La2YNi [P4mm], (110) surface, 4.9 Å film by HSE06 → work function 2.6 eV
InGa3, (100) film, about 8 Å thick ({110} on the underlying tetragonal axes), with Pd for the outermost Ga by HISS → work function 4.0 eV
SrPt2As2 [P21/c], (010) facet, 4.5 Å slab by r2SCAN → work function 3.4 eV
SrMgZnGa2 [I-4m2], (100) surface, 6.5 Å film by HSE06 → work function 3.5 eV
V2MoCr [Fm-3m], (110) surface, 10.5 Å film by HSE06 → work function 4.8 eV
Sc3Rh2Al [P4/mmm], (110) facet, 9.1 Å slab by PBEsol → work function 4.0 eV
Bi4Sb2SeTe8, Cd dopant on a Sb site in a sheet, on 1 of 4 sublattice sites by r2SCAN (remark: doubtful) → work function 5.4 eV
Au8Al [I4/mmm], (101) facet, 3.6 Å slab by r2SCAN → work function 5.0 eV
PuOI [P4/nmm], isolated sheet, thickness of 2 layers by rev-vdW-DF2+SOC (remark: doubtful) → work function 4.6 eV
tantalum arsenide [P63/mmc], (10-10) facet, 14.4 Å slab by PBEsol → work function 4.5 eV
TiNi4Al5 [P4/mmm], (110) surface, 8.1 Å film by HSE06 → work function 4.6 eV
Hf3RhCu2, (110)-oriented slab, parent-cubic {110} orientation, thickness of about 9 Å, with replacement of the outermost copper by nickel by vdW-DF3-opt1 → work function 4.2 eV
LaAuAs, (11-20)-oriented slab, ≈9-Å-thick layer with the outermost Au substituted by Ni, indices in the ordered crystal's lattice basis by HSE06 (remark: doubtful: this k-mesh is coarse for a metal) → work function 3.1 eV
BaYCo4P4 [P4/mmm], (101) surface, 3.5 Å film by PBEsol → work function 4.5 eV
CaIn2Ir4Ge4 [I-42m], (100) facet, 10.3 Å slab by vdW-DF3-opt1 → work function 4.7 eV
ordered Ta1.5Nb0.5Mn, (110)-oriented slab, parent-cubic {110} orientation, thickness of about 9 Å, with replacement of the outermost manganese by rhenium by vdW-DF3-opt1 → work function 4.9 eV